Simulation summary

Compound, System, Functional, Remark, ¹⁷O Fermi contact term [MHz], Principal value of A(¹⁷O) with the smallest magnitude [MHz], Intermediate-magnitude principal component of the oxygen-17 hyperfine interaction [MHz], ¹⁷O hyperfine principal value (largest in magnitude) [MHz]
InGaZnO4 in a low-density amorphous state at 5.24 g/cm³, "O atom (neighbours Ga at 1.85 Å (which has 3 O), Zn at 2.02 Å (4 O), In at 2.03 Å (4 O); 3.4 Å from the defect) at an O vacancy (charge +1; the missing O was bonded to 2 In, 1 Ga and 1 Zn; nearest metals Ga at 1.8 Å, Zn at 2.3 Å, In at 2.4 Å, In at 3.1 Å and Ga at 3.7 Å)", DFT-r2SCAN, not checked against measurements; a learned potential made the glass; this form is never the stable one in HSE06, -67.3, -58.4, -59.7, -83.8